Simulation summary

r²SCAN+rVV10 run on amorphous InGaZnO4 with 6.9 OH per nm², reaction O-SnBr3* + H2O → O-SnBr2(OH)* + HBr (co-reactant's ligand exchange; following O-H* + SnBr4 → O-SnBr3* + HBr; the grafted Sn is bonded to two O of the surface), 1.16 nm² cell (remark: one patch of a glass that a learned potential made; the saddle may be that of another motion) finished: ZPE correction to the activation barrier, relative to the adsorbed state = -0.16 eV, zero-point correction to E_TS, with the separated reactants as the zero of energy = -0.04 eV
r²SCAN molecular dynamics run on clean (110) surface of molybdenum, one impact of a neutral 25 eV Ar atom, normal incidence, impact parameters 0.87 Å to top-layer Mo and 0.84 Å to Mo at depth 2.1 Å, slab at 0 K, depth measured from the topmost host atom, positive inward (remark: one trajectory, not a mean) finished: projectile depth d(t = 35.2 fs) = -1.03 angstrom, projectile depth d(t = 46.3 fs) = -1.05 angstrom, projectile depth d(t = 68.4 fs) = -2.02 angstrom, projectile depth d(t = 78.3 fs) = -2.59 angstrom, projectile depth d(t = 88 fs) = -3.16 angstrom, projectile depth d(t = 107.4 fs) = -4.30 angstrom
ωB97M-V//ωB97X-D3(BJ) run on the gas-phase dissociation Zr(OH)2⁻ → Zr(OH) + OH⁻ (remark: not checked against measurements) finished: dissociation energy (T = 0 K) = 4.27 eV
ωB97M-V//ωB97X-D3(BJ) run on the gas-phase dissociation Ge(allyl)Me3⁺ → Ge(allyl)Me2⁺ + CH3 (remark: not checked against measurements) finished: dissociation energy (T = 0 K) = 1.48 eV
r2SCAN run on amorphous Cu50Ta50 with one Cu atom replaced by Ti, site-averaged (remark: this method missed its lab check; a learned potential made the glass; only 1 site gave a value; sites were chosen for an easy hop of the host's atom) finished: activation energy offset from copper self-diffusion by vacancy hopping (migration energy difference minus vacancy binding energy) = -0.37 eV
optB86b-vdW on r²SCAN geometries run on Ir (iridium) (Fm-3m), vacancy-mediated sodium diffusion, substituting for Ir, as a complex with a vacant Ir site (remark: the same calculation in r2SCAN missed its lab check on differences between solutes) finished: activation energy for diffusion including vacancy formation, thermal equilibrium vacancies = 4.16 eV, extrinsic diffusion activation energy (fixed vacancy concentration) = 2.41 eV
r²SCAN+rVV10 run on Rh(111) with a terrace F coverage of 1.0 nm⁻², etch step *Rh + *F → RhF(g) (the Rh is an adatom, and takes F from the terrace), 0.99 nm² supercell (remark: not checked against measurements; its electronic state is in doubt; r2SCAN+rVV10's magnetism here may be an artefact; the open-shell product is less sure) finished: ΔE to the separated products = 3.80 eV, product desorption energy = 3.91 eV, desorption energy of the gas-phase product from its most stable adsorbed configuration found = 4.30 eV
optB88-vdW//rev-vdW-DF2 run on CH2CCH2(a) → CH2CCH(a) + H(a) on IrAl(110)-Al/Ir (remark: not checked against measurements) finished: reaction energy relative to isolated adsorbed species, without coadsorbate interactions = -0.57 eV
ωB97M-V/SMD//B3LYP-D4 run on first transition state in the aqueous cleavage of the Si-O bond of Si(OH)3-OSiH3 (a cluster model of SiO2) by acetic acid, 3 further explicit waters, etchant at 1 mol/L, associative path; at this point: Si-O forms finished: Si(central)–O(leaving) Wiberg index = 0.60, IAO partial charge of the central Si = 1.88 e, IAO charge q(O) of the leaving atom = -1.00 e, Wiberg bond order (WBO) of the forming silicon–oxygen bond = 0.24
scalar-relativistic ωB97M-V run on an isolated pair of neutral Zr and Xe atoms, lowest electronic state found, head-on collision, by centre-of-mass energy (remark: not checked against measurements) finished: r_min(E = 1000 eV) = 0.709 angstrom, r_min(E = 3000 eV) = 0.504 angstrom
RPBE + transition-state theory with r²SCAN vibrations run on AlMo3 (Pm-3n), native aluminum interstitial (remark: the same calculation in r2SCAN missed its lab check on diffusion in compounds) finished: log₁₀ of the defect's own diffusivity (cm²/s, not multiplied by defect concentration) at 300 °C = -6.3
ωB97M-V/SMD//B3LYP-D4 run on aqueous cleavage of the Si-Si bond of SiH2-SiH2 in the ring SiH2(SiH2)3 (a cluster model of amorphous silicon) by water, direct mechanism in pure water, no adduct, 3 extra explicit H2O (remark: this method missed its lab check) finished: ΔG‡ at 25 °C (maximum rise in G from the reactants or any prior minimum) = 89.1 kJ mol⁻¹, log10(k_Eyring/s⁻¹) per bond at 25 °C in pure water = -2.8